DFT results

Q: What does r2SCAN+D3(BJ) give for a neutral Se vacancy in GeSSe in P-3m1 (54-atom cell)?
A: The average outward breathing displacement of the defect's nearest neighbours is 0.232 Å and the largest displacement magnitude among host-lattice atoms is 0.232 Å.

Task: estimate the DFT (PBEsol) result for a neutral Cd-on-Sn antisite in CdSnF6 in R-3 (under +1.2% of biaxial strain in the (0001) plane, 32-atom cell).
Answer: average outward breathing displacement of the defect's nearest neighbours 0.106 Å and largest displacement magnitude among host-lattice atoms 0.107 Å

Q: What does DFT (PBE) give for a neutral vacancy on the sodium sublattice (VNa) in cubic Laves phase NaAu₂ (supercell of 24 atoms)?
A: The average outward breathing displacement of the defect's nearest neighbours is -0.031 Å and the largest displacement magnitude among host-lattice atoms is 0.206 Å.

Task: estimate the DFT (PBEsol) result for a neutral aluminum-on-palladium antisite (AlPd) in Pd₂Al₃ in C2/m ((11-20)-oriented, in-plane biaxial strain of -1.5%, supercell size 30 atoms).
Answer: average outward breathing displacement of the defect's nearest neighbours 0.048 Å and largest displacement magnitude among host-lattice atoms 0.190 Å

Q: What does DFT (PBEsol) give for a neutral vacancy on the germanium sublattice (VGe) (4-fold site) in Ge₄SnSiN₈ in R3m (supercell of 28 atoms)?
A: The average outward breathing displacement of the defect's nearest neighbours is 0.125 Å and the largest displacement magnitude among host-lattice atoms is 0.217 Å.

Task: estimate the r2SCAN meta-GGA result for a neutral vacancy on the carbon sublattice (VC) in Ge₃C in P2/m (supercell of 32 atoms).
Answer: average outward breathing displacement of the defect's nearest neighbours 0.255 Å and largest displacement magnitude among host-lattice atoms 1.686 Å

Task: estimate the DFT (PBEsol) result for a neutral Sc vacancy in ScZrCu2 in P4/mmm (32-atom cell).
Answer: average outward breathing displacement of the defect's nearest neighbours 0.130 Å and largest displacement magnitude among host-lattice atoms 0.164 Å

Q: What does DFT (PBE) give for a neutral vacancy on the silicon sublattice (VSi) (site 3 of 5) in ordered Ge₀.₁₂₅Si₀.₈₇₅ in Amm2 (supercell of 32 atoms)?
A: The average outward breathing displacement of the defect's nearest neighbours is -0.583 Å and the largest displacement magnitude among host-lattice atoms is 2.136 Å.

Task: estimate the rev-vdW-DF2 result for a neutral vacancy on the germanium sublattice (VGe) (site 2 of 2) in Ge₂SbAsTe₅ in P3m1 (supercell of 36 atoms).
Answer: average outward breathing displacement of the defect's nearest neighbours -0.047 Å and largest displacement magnitude among host-lattice atoms 0.408 Å

Q: What does r2SCAN meta-GGA give for a neutral tantalum-on-hafnium antisite (TaHf) in HfTa₃C₄ in Pm-3m (supercell of 32 atoms)?
A: The average outward breathing displacement of the defect's nearest neighbours is -0.017 Å and the largest displacement magnitude among host-lattice atoms is 0.017 Å.

Task: estimate the DFT (PBEsol) result for a neutral vacancy on the oxygen sublattice (VO) (next to 3 Rh and 1 Zn) in MgZnRh₄O₈ in F-43m (supercell of 28 atoms).
Answer: average outward breathing displacement of the defect's nearest neighbours -0.186 Å and largest displacement magnitude among host-lattice atoms 0.428 Å

Q: What does DFT (PBE) give for a neutral lead-on-palladium antisite (PbPd) in Pb₂Pd₃As in R-3m (supercell of 24 atoms)?
A: The average outward breathing displacement of the defect's nearest neighbours is 0.110 Å and the largest displacement magnitude among host-lattice atoms is 0.226 Å.

Task: estimate the DFT (PBE) result for a neutral vacancy on the fluorine sublattice (VF) in InHF₂ in P4/mmm (supercell of 32 atoms).
Answer: average outward breathing displacement of the defect's nearest neighbours 0.050 Å and largest displacement magnitude among host-lattice atoms 0.350 Å

Q: What does DFT (PBEsol) give for a neutral vacancy on the platinum sublattice (VPt) in HfPtSi₂ in Pmn2₁ (supercell of 32 atoms)?
A: The average outward breathing displacement of the defect's nearest neighbours is -0.049 Å and the largest displacement magnitude among host-lattice atoms is 0.119 Å.

Q: What does DFT (PBEsol) give for a neutral vacancy on the aluminum sublattice (VAl) (site 2 of 2) in GaAl₂As₃ in P3m1 (supercell of 24 atoms)?
A: The average outward breathing displacement of the defect's nearest neighbours is -0.223 Å and the largest displacement magnitude among host-lattice atoms is 0.315 Å.

Q: What does DFT (PBE) give for a neutral vacancy on the magnesium sublattice (VMg) in ordered Mg₀.₂₅Zn₀.₇₅O in Pm (supercell of 32 atoms)?
A: The average outward breathing displacement of the defect's nearest neighbours is 0.243 Å and the largest displacement magnitude among host-lattice atoms is 0.384 Å.

Task: estimate the PBE+D3(BJ) result for a neutral Se vacancy in BiSbSeTe2 in P-1 (30-atom cell).
Answer: average outward breathing displacement of the defect's nearest neighbours -0.111 Å and largest displacement magnitude among host-lattice atoms 0.258 Å

Task: estimate the DFT (PBE) result for a neutral vacancy on the titanium sublattice (VTi) in ordered Hf₀.₅Ti₀.₅Si in P2₁/m (supercell of 32 atoms).
Answer: average outward breathing displacement of the defect's nearest neighbours -0.062 Å and largest displacement magnitude among host-lattice atoms 0.110 Å

Q: What does DFT (PBEsol) give for a neutral vacancy on the tin sublattice (VSn) in SnBi in Imm2 ((100)-oriented, in-plane biaxial strain of +2.4%, supercell size 32 atoms)?
A: The average outward breathing displacement of the defect's nearest neighbours is -0.096 Å and the largest displacement magnitude among host-lattice atoms is 0.307 Å.

Task: estimate the DFT (PBE) result for a neutral vacancy on the zirconium sublattice (VZr) (6-fold site) in zirconium(IV) nitride (Zr₃N₄) in I4₁/amd (supercell of 28 atoms).
Answer: average outward breathing displacement of the defect's nearest neighbours 0.226 Å and largest displacement magnitude among host-lattice atoms 0.239 Å

Q: What does r2SCAN meta-GGA give for a neutral vacancy on the oxygen sublattice (VO) (next to 2 Ir and 1 W) in WTiIr₂O₈ in Immm (supercell of 24 atoms)?
A: The average outward breathing displacement of the defect's nearest neighbours is -0.082 Å and the largest displacement magnitude among host-lattice atoms is 0.110 Å.

Q: What does DFT (PBEsol) give for a neutral Cr vacancy in spinel CoCr2O4 in Fd-3m (28-atom cell)?
A: The average outward breathing displacement of the defect's nearest neighbours is 0.195 Å and the largest displacement magnitude among host-lattice atoms is 0.246 Å.

Task: estimate the DFT (PBEsol) result for a neutral vacancy on the carbon sublattice (VC) (site 1 of 3) in ordered Ta₀.₇₅Nb₀.₂₅C in Pmmm (supercell of 32 atoms).
Answer: average outward breathing displacement of the defect's nearest neighbours 0.062 Å and largest displacement magnitude among host-lattice atoms 0.070 Å

Task: estimate the r2SCAN meta-GGA result for a neutral vacancy on the zinc sublattice (VZn) in Hg₃ZnSe₂Te₂ in P1 (supercell of 32 atoms).
Answer: average outward breathing displacement of the defect's nearest neighbours -0.067 Å and largest displacement magnitude among host-lattice atoms 0.275 Å